{"compound": "crystalline MoWC2 electrode on amorphous ZrO2, with 2 interfacial O atoms per nm²", "method": "r2SCAN meta-GGA", "remark": "a learned potential made the glass", "vacuum work function of the electrode cleaved from the insulator [eV]": 5.292, "work of separation W_sep without relaxation [J m-2]": 2.863}
{"compound": "P63/mmc BN(0001) on P3121 BaZnO2(10-10)", "method": "r2SCAN+rVV10 with HSE06 band edges", "valence band offset Ev(BN) − Ev(BaZnO2) [eV]": 0.38, "conduction band offset Ec(BN) − Ec(BaZnO2) [eV]": 1.91}